compound, case, functional, remark, detachment energy of one atom to an isolated adatom [eV]
4-atom Ni cluster on α-cristobalite SiO2(101) with 4.9 F per 100 Å², "lowest-energy structure found, unreacted with the surface", GGA-PBEsol, the same calculation in r2SCAN+rVV10 missed its lab check; an atom lies within the surface; includes the cost of raising sunken adatoms to the surface; rests on an intact structure that is metastable against reacting with the surface, 2.14